{"compound": "Hf0.5Zr0.5O2, polar orthorhombic phase (Pca21)", "system": "(101) film, -3% biaxial strain, one Hf16Zr16O64 SQS", "method": "r²SCAN+rVV10", "density [g/cm³]": 8.558, "effective polar phonon frequency [cm-1]": 327}
{"compound": "polar Pca2₁ Hf0.25Zr0.75O2 containing Sc on 6.25% of cation sites together with compensating O-site vacancies on 1.56% of O sites", "system": "cell and ions relaxed to zero stress, single Zr23Hf7Sc2O63 SQS cell", "method": "r²SCAN+rVV10", "density [g/cm³]": 6.843, "effective polar phonon frequency [cm-1]": 306}
{"compound": "wurtzite AlN alloyed with Zn and Zr at 16.7% and 16.7% of the cation sites, respectively", "system": "(0001) film, -2% biaxial strain, one Al32Zn8Zr8N48 SQS", "method": "r²SCAN+rVV10", "density [g/cm³]": 4.343, "effective polar phonon frequency (perpendicular to c) [cm-1]": 595, "effective polar phonon frequency (along c) [cm-1]": 494}
{"compound": "wurtzite-type Al0.67Sc0.33N with lanthanum substituted on 16.7% of the cation sites", "system": "(0001) film, -1% biaxial strain, one Al24Sc16La8N48 SQS", "method": "r²SCAN+rVV10", "density [g/cm³]": 4.215, "effective polar phonon frequency (perpendicular to c) [cm-1]": 467, "effective polar phonon frequency (along c) [cm-1]": 417}
{"compound": "monoclinic (P21/c) Hf0.5Zr0.5O2 with uncompensated vacancies on 1.56% of the O sites", "system": "clamped to the polar phase's (111) plane at 0% biaxial strain, in its own lowest orientation, one quasi-random Hf16Zr16O63 cell", "method": "r²SCAN+rVV10", "remark": "the monoclinic phase is strongly distorted", "density [g/cm³]": 7.836, "effective polar phonon frequency [cm-1]": 290}
{"compound": "WSi2", "space_group": "I4/mmm", "system": "randomly placed interstitial O atoms, 12.2 per 100 lattice sites", "method": "DFT-PBEsol", "density [g/cm³]": 9.32, "volume change from the perfect crystal with as many sites (uncertain by 0.5 points or more) [%]": 9.3}
{"compound": "polar orthorhombic (Pca21) ZrO2 with Dy on 6.25% of the cation sites and compensating vacancies on 1.56% of the O sites", "system": "stress-free, one quasi-random Zr30Dy2O63 cell", "method": "r²SCAN+rVV10", "density [g/cm³]": 6.160, "effective polar phonon frequency [cm-1]": 297}
{"compound": "solid Al2(C8H20N3)H5 (C8H20N3 has SMILES CN(C)CC[N-]CCN(C)C)", "system": "molecular crystal, P212121, Z = 4 (primitive cell)", "method": "rev-vdW-DF2", "density [g/cm³]": 1.074, "shortest lattice constant [Å]": 6.164, "middle lattice constant [Å]": 12.646, "longest lattice constant [Å]": 17.230}